## *TaBr₃ → *TaBr₂ + *Br on TaSi₂(101̄2) (Si-terminated)
rev-vdW-DF2 results
stretched Ta-Br bond length in the TS geometry (bond breaking): 3.26 Å
imaginary frequency of the transition state (magnitude, rigid slab): 68 cm-1
net adsorbate charge at the transition state from Bader analysis: -0.34 e
zero-point energy correction to the forward activation energy: -0.01 eV

## elementary step Ta(HBr)(NH₂)Br(ad) → Ta(NH₂)Br(ad) + HBr(ad) on ε-TaN(101̄1) terminated by N atoms
rev-vdW-DF2 results
stretched Ta-Br bond length in the TS geometry (bond breaking): 3.39 Å
imaginary frequency of the transition state (magnitude, rigid slab): 18 cm-1
net adsorbate charge at the transition state from Bader analysis: 0.46 e
zero-point energy correction to the forward activation energy: -0.02 eV